Y₂FeIr₅B₂ in P4/mbm by r2SCAN => magnetic moment 0.5 μB per atom
ordered Mg₀.₂₅Zn₀.₇₅Te in P4̄3m by r²SCAN+rVV10 => magnetic moment 0.0 μB per atom